According to r2SCAN+rVV10, tin dichloride [Fm-3m, no. 225] has a formation energy from the elements of -1.15 eV atom⁻¹. Experimentally, SnCl2 (Pnma) has a formation enthalpy of -325 kJ/mol, or -1.12 eV/atom (298 K).
According to r2SCAN+rVV10, Cl3 Cu1 V1 [P-6c2, no. 188] has a formation energy from the elements of -1.28 eV atom⁻¹.
At the r2SCAN level, Ni1 Pd1 Si1 [Pnma, no. 62] shows a formation energy from the elements of -0.63 eV atom⁻¹.
At the r2SCAN+U level, NaYFe2O4 [C2/m] shows a formation energy from the elements of -2.22 eV atom⁻¹.
At the r2SCAN level, OsCl4 [P-31m] shows a formation energy from the elements of -0.59 eV atom⁻¹. Experimentally, OsCl4 (cubic, P4332) has a formation enthalpy of -255 kJ/mol (298 K).
According to r2SCAN, C1 Gd1 P1 Ru2 [Cmcm, no. 63] has a formation energy from the elements of -0.75 eV atom⁻¹.
At the r2SCAN level, Cu1 Mn2 N1 P2 Sr2 [Immm, no. 71] shows a formation energy from the elements of -0.83 eV atom⁻¹.
According to r2SCAN, La2 Rh2 Te1 [P63/mmc, no. 194] has a formation energy from the elements of -1.17 eV atom⁻¹.
At the r2SCAN level, vanadium(II) oxide [Pm-3m, no. 221] shows a formation energy from the elements of -2.20 eV atom⁻¹. In experiments on VO (Fm-3m), the formation enthalpy is -100 kcal/mol (298 K).
At the r2SCAN level, Fe3 Ir2 [P4/m, no. 83] shows a formation energy from the elements of -0.16 eV atom⁻¹.
According to r2SCAN, Rb2ZrF6 [Fm-3m] has a formation energy from the elements of -3.62 eV atom⁻¹.
According to PBE, elpasolite Cs2NaLuF6 has a formation energy from the elements of -3.30 eV atom⁻¹.
At the r2SCAN+U+rVV10 level, Ca1 Cr1 O6 Te1 [C2, no. 5] shows a formation energy from the elements of -2.08 eV atom⁻¹.
According to PBE, Hf3GeO8 [I-42m] has a formation energy from the elements of -2.98 eV atom⁻¹.
At the r2SCAN level, As2 Au3 K1 [P1, no. 1] (nonmagnetic calculation) shows a formation energy from the elements of -0.26 eV atom⁻¹.
At the PBE level, Na4 Sn1 Te4 [P-421c, no. 114] shows a formation energy from the elements of -0.71 eV atom⁻¹.
According to PBE, Rb2CuMnCl6 [I4/mmm] has a formation energy from the elements of -1.35 eV atom⁻¹.
At the r2SCAN level, PbO2 [P-3m1] (no spin) shows a formation energy from the elements of -0.82 eV atom⁻¹. In experiments on PbO2 (tetragonal, P42/mnm), the formation enthalpy is -277.4 kJ/mol (298 K).
At the r2SCAN+rVV10 level, Cs1 Hg1 S3 Y1 [Cmcm, no. 63] shows a formation energy from the elements of -1.53 eV atom⁻¹.
At the r2SCAN+rVV10 level, manganous bromide [C2/m, no. 12] shows a formation energy from the elements of -1.20 eV atom⁻¹. In experiments on MnBr2 (P-3m1), the formation enthalpy is -92 kcal/mol (298 K, from Mn(s) and liquid Br2, evaluated from literature data).
According to r2SCAN+rVV10, Cr2 Cs5 Nb3 S10 [P-6m2, no. 187] has a formation energy from the elements of -1.28 eV atom⁻¹.
At the HSEsol level, Br1 Cd1 F1 [Pnma, no. 62] shows a formation energy from the elements of -1.62 eV atom⁻¹.
According to r2SCAN+U, KMn5O10 [P-1] has a formation energy from the elements of -1.91 eV atom⁻¹.
According to r2SCAN, Ga1 Hf1 [Cmcm, no. 63] has a formation energy from the elements of -0.60 eV atom⁻¹.